{"compound": "amorphous InGaZnO4 of low density (4.75 g/cm³)", "system": "Ga atom (bonded to 5 O; to 4 O without the defect; 2.10 Å from the defect) at an O vacancy (charge +2; the missing O was bonded to 1 In, 1 Ga and 1 Zn; nearest metals Ga at 2.1 Å, In at 2.5 Å, Zn at 2.5 Å, In at 3.3 Å and Ga at 3.4 Å)", "method": "DFT-r2SCAN", "remark": "such values missed their lab check; a learned potential made the glass", "quadrupole coupling C_Q of ⁷¹Ga [MHz]": -18.8, "field-gradient asymmetry η": 0.56}